gas-phase dissociative ionization e⁻ + ZrPh(OMe)3 → Zr(OMe)3 + Ph⁺ + 2 e⁻ by PBE0-D3(BJ)//ωB97X-D3(BJ) (remark: not checked against measurements) -> thermochemical onset at 0 K 11.64 eV
a-Ti₄₅W₃₀N₂₅, quenched from the melt, no thermal motion by r2SCAN + Kubo-Greenwood on PBEsol geometries (remark: this method missed its lab check on glasses; its elements have begun to separate, so it may depend on the cell's size; a learned potential made the glass) -> residual resistivity ρ0 189 μΩ cm
Cd-substituted γ-InSe (R3m, 3.12% Cd on the In site, 5.3×10²⁰ cm⁻³), bulk layered material, dopants in the neutral charge state, periodically repeated, on the site beside 3 Se and 1 In below the midplane of its layer (along z), pristine-host r2SCAN+rVV10 cell, 3m point symmetry, without SOC by HSE06 on r2SCAN+rVV10 geometries (remark: not checked against measurements; another form is close in energy, and other methods may prefer it) -> dopant-induced VB edge shift (host-core reference) 0.128 eV, band-unfolding weight of the VBM state 95 %, Cd contribution to the valence band maximum 2.1 %, CBM energy of the doped crystal relative to the pristine CBM, after alignment at the host cores 0.058 eV, remaining spectral weight at the bottom of the conduction band 99 %, CBM weight on Cd 0.7 %
amorphous In-Zn-O with In:Zn = 2:1, O atom (of a hydroxyl; neighbours Zn at 2.06 Å (which has 4 O), In at 2.23 Å (6 O), In at 2.31 Å (6 O); H at 0.980 Å; 0.98 Å from the defect) at interstitial H (charge +1; as a hydroxyl; nearest metals In at 2.6 Å, Zn at 2.6 Å, In at 2.7 Å, In at 3.1 Å and In at 3.2 Å), convolved with a 1 eV broadening function, energies calibrated on the observed peak of ZnO by r2SCAN with half a core hole (remark: such values missed their lab check; a learned potential made the glass; includes a lasting rearrangement of the glass) -> O K-edge onset energy (σ = 0.25 Mb) 533.51 eV, centroid energy of the O K-edge absorption spectrum between 528 and 548 eV 540.03 eV, position of the only O K-edge absorption peak 539.0 eV
hexagonal IrAl₃ (P6₃/mmc, no. 194), self-supporting film (orientation (0001), thickness 1.93 nm), conduction along [11̄00] at 300 K, slab of 15 atomic layers cleaved to leave Al 1.32 Å above the underlying Al/Ir plane on each face by PBEsol on rescaled r2SCAN geometries (remark: not checked against measurements) -> ballistic conductance per unit width G/W 8.83 G₀/nm, ballistic conductance per unit cross-sectional area 0.354 ×10¹⁵ S/m², bulk-normalized ballistic conductance per area 1.34, conductivity relative to bulk at the same constant relaxation time 1.37, relative contribution of the majority spin channel to the total ballistic conductance 62 %
cubic indium(III) oxide, defect pair of a Si atom occupying an In lattice site and a N atom occupying an O lattice site, C1 geometry, q = +4 by r²SCAN (remark: the defect has a further local mode, which wasn't calculated) -> average distance between the defect Si atom and 3 neighboring O atoms 1.632 Å, average distance between the defect N atom and 2 neighboring O atoms 1.467 Å, total spin magnetic moment 0 Bohr magnetons
Hf₀.₂₅Zr₀.₇₅O₂ (polar orthorhombic Pca2₁) doped with Sr on 3.12% of the cation sublattice and charge-balanced by vacancies on 1.56% of O sites, stress-free, single Zr₂₄Hf₇SrO₆₃ special quasirandom structure, collective polarization reversal through the Pbcm intermediate with oxygen crossing the cation planes by LDA (remark: the same calculation in r2SCAN+rVV10 missed its lab check; real films switch at far lower fields) -> intrinsic coercive field from max. dE/dP along the path, forward switching 15.9 MV/cm, intrinsic Ec from the steepest slope of the path (backward) 16.2 MV/cm
short-circuited CoSi₂/o-Hf₀.₅Zr₀.₅O₂/CoSi₂ heterostructure (polar Pca2_1 phase, Si-terminated electrodes, all layers (001)-oriented), 8 cation planes thick, ordered alloy, fluorite-type CoSi2 strained to fit the film, abrupt single-domain model, polarization counted from cubic fluorite, with 1/2 F added for each outermost cation at its top interface, polarized toward the top interface by RPBE on r2SCAN+rVV10 geometries (remark: not checked against measurements; the electrode is strained by up to 5.1%) -> shift in the top-electrode electron injection barrier, referenced to the stoichiometric interface 0.01 eV
interstitial hydrogen in amorphous indium zinc oxide (In:Zn = 1:2), N = 156 atoms, sample 7, EF − E_CBM = 0, with respect to ½H₂ by HSE06 (remark: a learned potential made the glass; the activation energy is too high, to judge by measurements; corrected for the glass's own relaxation) -> E_form,min + E_mig (long-range), charge +1 -0.24 eV
aqueous conversion of [V(C6H4O2)(H2O)4]⁺ (octahedral, triplet, ligand bound by 2 phenolic O) to [V(C6H5O2)(OH)(H2O)3]⁺ (octahedral, triplet, ligand bound by 1 phenolic O and 1 phenolic OH, protonated at coordinated phenolic O), balanced by liquid water; ligand, in any protonation state: catecholate by ωB97M-V/SMD//B3LYP-D4 with no outer waters (remark: not checked against measurements) -> standard Gibbs energy change (ΔG°, 25 °C) 11.8 kJ/mol
amorphous Ga-Zn-O with Ga:Zn = 1:2, O atom (bonded to 1 Ga and 3 Zn; 3.28 Å from the defect) at an O vacancy (charge +2; the missing O was bonded to 1 Ga and 3 Zn; nearest metals Ga at 2.1 Å, Zn at 2.4 Å, Zn at 2.4 Å, Zn at 2.6 Å and Zn at 3.3 Å) by LAK on r2SCAN geometries (remark: such values missed their lab check; a learned potential made the glass; includes a lasting rearrangement of the glass) -> ¹⁷O NMR quadrupolar coupling parameter C_Q -2.11 MHz
gallium vacancy in the vicinity of the interface between a pseudomorphic Al₀.₂₅Ga₀.₇₅N layer and GaN(0001), 6.1 Å into the Al0.25Ga0.75N from interface 2, the N face, (000-1), of GaN against Al0.25Ga0.75N, at a site bonded to 4 N, Fermi level at the VBM of GaN, against α-Ga by HSE06 (remark: one site in one model; a broken-symmetry spin state; a hybrid's energy for a metal is a doubtful reference; not checked against measurements) -> defect formation energy in charge state +1 7.24 eV
zinc-blende InP (F-43m), Mn on In's site, charge -1, spin 5/2, about Td symmetry, nucleus: In with 4 P at 2.55 to 2.56 Å, 8.35 Å from the atom with the most spin, mean of 12 alike by DD-PBE0 on HSE06 geometries -> atomic spin population (Voronoi partitioning) 0.001 electrons
the product complex of the gas-phase ligand exchange WH2Cp2 + BCl3 → WHCp2Cl + BHCl2, singlet by ωB97X-D3(BJ) -> separation of the boron and hydrogen atoms between which the reaction forms a bond 1.19 Å, Mayer bond order of the B–H bond formed in the reaction 0.96
zinc-blende cadmium telluride, defect pair of a P atom occupying a Te lattice site and an Ag atom occupying a Cd lattice site, charge +2, Cs symmetry, local vibrational mode: the 2nd highest of 4 by PBEsol at r2SCAN's lattice (remark: the structure may be metastable in r2SCAN) -> harmonic mode frequency ω (64-site supercell, Brillouin zone sampled at one point) 267 cm⁻¹
H_i defect in amorphous In-W-Zn oxide, cation ratio In:W:Zn = 3:1:2 by HSE06 (relaxed in HSE06) (remark: a learned potential made the glass; probably too shallow; leaves out levels buried in the valence band) -> standard deviation over sites of the occupied Kohn-Sham level of H, charge -1 0.25 eV